{"formula": "MoRu", "sg": "P4/mmm", "xc": "DFT (PBEsol)", "remark": "without LO-TO splitting", "top optical phonon [cm⁻¹]": 214}
{"formula": "LuTaO4 (lutetium orthotantalate)", "sg": "P21/c", "xc": "SevenNet-0 (machine-learned potential)", "remark": "without LO-TO splitting", "top optical phonon [cm⁻¹]": 828}
{"formula": "YAu2Tl", "sg": "Fm-3m", "xc": "r2SCAN meta-GGA", "remark": "without LO-TO splitting", "top optical phonon [cm⁻¹]": 123}
{"formula": "MnAu2Al", "sg": "Fm-3m", "xc": "PET-OMat-S (machine-learned potential)", "remark": "without LO-TO splitting", "top optical phonon [cm⁻¹]": 199}